| Formula | Symmetry | Method | Result | lab value |
|---|---|---|---|---|
| ilmenite-type VCuO3 | R-3 | r2SCAN+U | degree of elongation of the equilibrium particle shape 1; Wulff shape flatness 1.49; area fraction of the dominant facet family in the Wulff shape 37 %; mean specific surface energy of the Wulff polyhedron 0.58 J/m²; formation energy at a particle size of 5 nm -1.748 eV per atom; equilibrium crystal shape (ECS) sphericity Ψ 0.91 | - |
| trigonal Fe5Ge | P-3m1 | r2SCAN meta-GGA | degree of elongation of the equilibrium particle shape 1; Wulff shape flatness 1.04; mean specific surface energy of the Wulff polyhedron 2.104 J/m²; formation energy at a particle size of 5 nm 0.140 eV per atom; equilibrium crystal shape (ECS) sphericity Ψ 0.97 | - |
| Cd2InBi5 | Cm | r2SCAN+rVV10 | degree of elongation of the equilibrium particle shape 1.1; Wulff shape flatness 1.04; area fraction of the dominant facet family in the Wulff shape 27 %; mean specific surface energy of the Wulff polyhedron 0.433 J/m²; formation energy at a particle size of 5 nm 0.197 eV per atom; equilibrium crystal shape (ECS) sphericity Ψ 0.94 | - |
| trigonal Cu2EuLiP2 | P-3m1 | r2SCAN meta-GGA | degree of elongation of the equilibrium particle shape 1; Wulff shape flatness 1.35; area fraction of the dominant facet family in the Wulff shape 43 %; mean specific surface energy of the Wulff polyhedron 0.81 J/m²; formation energy at a particle size of 5 nm -0.695 eV per atom; equilibrium crystal shape (ECS) sphericity Ψ 0.88 | - |
| tetragonal Al2Au2Th | P4/nmm | r2SCAN meta-GGA | degree of elongation of the equilibrium particle shape 1.02; Wulff shape flatness 1; area fraction of the dominant facet family in the Wulff shape 39 %; mean specific surface energy of the Wulff polyhedron 1.432 J/m²; formation energy at a particle size of 5 nm -0.547 eV per atom; equilibrium crystal shape (ECS) sphericity Ψ 0.96 | - |
| tetragonal ordered ZnSe0.5S0.5 | P-4m2 | r2SCAN+rVV10 | degree of elongation of the equilibrium particle shape 1; Wulff shape flatness 1.01; area fraction of the dominant facet family in the Wulff shape 67 %; mean specific surface energy of the Wulff polyhedron 0.609 J/m²; formation energy at a particle size of 5 nm -0.786 eV per atom; equilibrium crystal shape (ECS) sphericity Ψ 0.91 | - |
| orthorhombic Ti3ScN4 | Cmmm | r2SCAN meta-GGA | degree of elongation of the equilibrium particle shape 1; Wulff shape flatness 1; mean specific surface energy of the Wulff polyhedron 1.45 J/m²; formation energy at a particle size of 5 nm -1.867 eV per atom; equilibrium crystal shape (ECS) sphericity Ψ 0.81 | - |
| hexagonal YLuO3 | P6_3/mmc | r2SCAN meta-GGA | degree of elongation of the equilibrium particle shape 1.43; Wulff shape flatness 1; area fraction of the dominant facet family in the Wulff shape 53 %; mean specific surface energy of the Wulff polyhedron 1.27 J/m²; formation energy at a particle size of 5 nm -3.640 eV per atom; equilibrium crystal shape (ECS) sphericity Ψ 0.923 | - |
| cubic yttrium sesquioxide | - | r2SCAN+rVV10 | degree of elongation of the equilibrium particle shape 1; Wulff shape flatness 1; mean specific surface energy of the Wulff polyhedron 1.23 J/m²; formation energy at a particle size of 5 nm -3.760 eV per atom | mean surface energy 1.66 J/m² (cubic, surface enthalpy) |
| rhombohedral GdLiTe2 | R-3m | r2SCAN+rVV10 | degree of elongation of the equilibrium particle shape 1; Wulff shape flatness 1.66; area fraction of the dominant facet family in the Wulff shape 45 %; mean specific surface energy of the Wulff polyhedron 0.46 J/m²; formation energy at a particle size of 5 nm -1.387 eV per atom; equilibrium crystal shape (ECS) sphericity Ψ 0.85 | - |
| tetragonal ScLaSi | I4/mmm | r2SCAN meta-GGA | degree of elongation of the equilibrium particle shape 1; Wulff shape flatness 1.65; area fraction of the dominant facet family in the Wulff shape 41 %; mean specific surface energy of the Wulff polyhedron 0.92 J/m²; formation energy at a particle size of 5 nm -0.497 eV per atom; equilibrium crystal shape (ECS) sphericity Ψ 0.88 | - |
| tetragonal Ga2Ti6C | P4/mmm | r2SCAN meta-GGA | degree of elongation of the equilibrium particle shape 1; Wulff shape flatness 1; area fraction of the dominant facet family in the Wulff shape 29 %; mean specific surface energy of the Wulff polyhedron 2.04 J/m²; formation energy at a particle size of 5 nm -0.293 eV per atom; equilibrium crystal shape (ECS) sphericity Ψ 0.95 | - |
| rhombohedral Ni4CaO8 | R-3m | r2SCAN meta-GGA | degree of elongation of the equilibrium particle shape 1; Wulff shape flatness 1.178; mean specific surface energy of the Wulff polyhedron 0.97 J/m²; formation energy at a particle size of 5 nm -1.288 eV per atom | - |
| Hf2Se | P63/mmc | r2SCAN meta-GGA | degree of elongation of the equilibrium particle shape 1; Wulff shape flatness 1.173; area fraction of the dominant facet family in the Wulff shape 30 %; mean specific surface energy of the Wulff polyhedron 1.55 J/m²; formation energy at a particle size of 5 nm -0.675 eV per atom; equilibrium crystal shape (ECS) sphericity Ψ 0.94 | - |
| rhombohedral Sc5N4 | R-3m | r2SCAN meta-GGA | degree of elongation of the equilibrium particle shape 1; Wulff shape flatness 1.05; mean specific surface energy of the Wulff polyhedron 1.366 J/m²; formation energy at a particle size of 5 nm -1.782 eV per atom | - |
| Zr3IrS | Cmcm | r2SCAN meta-GGA | degree of elongation of the equilibrium particle shape 1.07; Wulff shape flatness 1.19; area fraction of the dominant facet family in the Wulff shape 36 %; mean specific surface energy of the Wulff polyhedron 1.543 J/m²; formation energy at a particle size of 5 nm -0.946 eV per atom; equilibrium crystal shape (ECS) sphericity Ψ 0.93 | - |